Calculated properties

Sn4TeS3 (space group Pmn21) by r2SCAN+rVV10 → ΔHf -0.38 eV atom⁻¹
Mg₂O₉Ti₄ (space group P-3c1) by DFT (r2SCAN) → ΔHf -3.20 eV atom⁻¹
AsSb₂Se₂ (space group C2/m) by r2SCAN+rVV10 → shear modulus 20 GPa, Young's modulus E 49 GPa
Co₇NiSi₁₆ (space group Fm-3m) by DFT-PBEsol → ΔHf -0.58 eV atom⁻¹
LiO₃Ta (001) (space group Pnma) by DFT (r2SCAN) → γ_surf 0.99 J/m2
Ba₃LaO₄ (01-12) (space group R-3m) by DFT (r2SCAN) → γ_surf 0.55 J/m2
γ-BrCu (110) by DD-RSH-CAM, as a correction to r2SCAN+rVV10 → IP (DD-RSH-CAM) 7.39 eV, DD-RSH-CAM electron affinity 3.60 eV
Cu₂Se₂SnTe₂Zn (space group C2) by hybrid DFT (HSE06) → V/N 26.1 Å3/atom
Hg₅SeTe₄ (space group I-4) by r2SCAN+rVV10 → magnetic moment per atom 0.00 μ_B/atom
Tm3Ir2Si3 (space group Cmcm), (010) surface by DFT (r2SCAN) → γ_surf 1.25 J/m2
Hf₅Sb₂V (space group I4/mcm) by DFT (r2SCAN) → average formation energy E_f for a vacancy set 1.14 eV
As₂Nb (20-1) (space group C2/m) by DFT (r2SCAN) → γ_surf 1.10 J/m2